First-principles data

HSE06 with spin-orbit coupling run on BiMoO4 [No. 63] finished: topological band gap by HSE06 = 0.00 eV